First-principles data

Q: What does DFT-PBEsol give for ZrCu2Cd in #225?
A: The frequency of the lowest Γ-point optical mode (negative values denote imaginary frequencies) is 135.6 cm-1.

Q: What does optB88-vdW give for HfWTi2Si4 in #25 (remark: doubtful: it includes the strain energy of another functional's geometry)?
A: The formation energy is -0.24 eV atom⁻¹.